formula & case & theory & remark & C_Q (e²qQ/h) of ¹⁷O [MHz] & quadrupolar asymmetry parameter ηQ \\
\hline
InGaZnO4 in a low-density amorphous state at 5.24 g/cm³ & O atom (bonded to 1 In, 1 Ga and 1 Zn; 3.54 Å from the defect) at interstitial H (charge +1; as a hydroxyl; nearest metals Zn at 2.5 Å, Zn at 2.6 Å, Zn at 2.6 Å, In at 2.7 Å and In at 3.2 Å) & r2SCAN & such values missed their lab check; a learned potential made the glass; includes a lasting rearrangement of the glass & 4.19 & 0.80 \\